We ran optB88-vdW//rev-vdW-DF2 on HCHO on the mixed aluminum/nickel-terminated NiAl (110) surface (remark: the same calculation in rev-vdW-DF2 missed its lab check on binding energies) and found that its harmonic free energy of adsorption at 10 Pa (200 °C) is 0.06 eV, its harmonic free energy of adsorption at 10 Pa (300 °C) is 0.32 eV and its harmonic free energy of adsorption at 10 Pa (400 °C) is 0.58 eV.
We ran HSE06 on r2SCAN+rVV10 geometries on zinc-blende-type Al0.75Sc0.25N alloyed with Ge, with cation-site fractions of 18.8% Ge and 6.25% compensating vacancies (unstressed, disorder represented by a single Al24Sc12Ge9N48 quasirandom cell) (remark: this method missed its lab check) and found that its calculated band gap (counting any defect levels) is 3.02 eV.
We ran a collision-limit estimate on CCSD(T)//PBE0-D3(BJ) on the gas-phase reaction Si(NMe2)(OiPr)3 → Si(NMe2)(OiPr)2 + OiPr (remark: not checked against measurements) and found that its log10 of an upper bound on the high-pressure rate constant in s⁻¹ (200 °C) is -37.5, its log10 of an upper bound on the high-pressure rate constant in s⁻¹ (300 °C) is -27.3 and its log10 of an upper bound on the high-pressure rate constant in s⁻¹ (400 °C) is -20.1.
When Nb(CH3O)4 adsorbed on Si-terminated NbSi2(10-12) is calculated with rev-vdW-DF2 (remark: some starts fell apart, so it may be short-lived), the shortest bond from adsorbate Nb to surface Si is 2.61 Å, the shortest bond from adsorbate Nb to surface Nb is 3.03 Å, the shortest bond from adsorbate O to surface Si is 1.72 Å, the shortest bond from adsorbate O to surface Nb is 2.14 Å, the longest Nb-O bond length within the adsorbate is 2.48 Å and the longest C-O bond length within the adsorbate is 1.44 Å.